When the gas-phase reaction Si(CH3)3(N(CH3)2) + Si(OCH3)(OSiH3)3 → Si(CH3)3(OSi(OSiH3)3) + N(CH3)3 (second reactant: a molecular model of a methoxy group; surface modeled: silica) is calculated with transition-state theory with Eckart tunneling on ωB97M-V//ωB97X-D3(BJ) (remark: not checked against measurements), the log10 of the reaction probability per collision (100 °C, high-pressure limit) is -45.0, the log10 of the reaction probability per collision (200 °C, high-pressure limit) is -37.3, the log10 of the reaction probability per collision (300 °C, high-pressure limit) is -32.3 and the log10 of the reaction probability per collision (400 °C, high-pressure limit) is -28.7.

When the reaction WCl5(g) + Si2H6(g) → W(SiH3)Cl4(g) + SiH3Cl(g) is calculated with transition-state theory with Eckart tunneling on ωB97M-V//ωB97X-D3(BJ) (remark: not checked against measurements; strong spin-orbit coupling is left out), the log10 of the reaction probability per collision (100 °C, high-pressure limit) is -21.8, the log10 of the reaction probability per collision (200 °C, high-pressure limit) is -18.3, the log10 of the reaction probability per collision (300 °C, high-pressure limit) is -16.0 and the log10 of the reaction probability per collision (400 °C, high-pressure limit) is -14.4.